{"formula": "Cs2MnCl4", "sg": "No. 12", "case": "neutral interstitial oxygen atom, 28-atom cell", "xc": "DFT (PBEsol)", "total spin moment per cell [Bohr magnetons]": 0.000, "largest atomic spin magnetic moment [Bohr magnetons]": 4.334}